Simulation summary

Crystal; Symmetry; Functional; Remark; Result
GeGaSbSe; P3m1, no. 156; EV93; doubtful; "mean electronic relative permittivity 10.54; long-wavelength refractive index (mean over directions) 3.246"
Cs2SrCaBr6; Fm-3m; DFT-r2SCAN; without LO-TO splitting; top optical phonon 209 cm-1
Cu3Au-type ScIr3; -; r2SCAN+rVV10; -; volume 15 Å³/atom
MoCo5; P-62m, no. 189; PBEsol+DMFT; -; "largest lasting moment of a d shell in the paramagnet 0.429 μB; largest instantaneous moment of a d shell 1.777 μB; mass enhancement of the quasiparticles 1.730"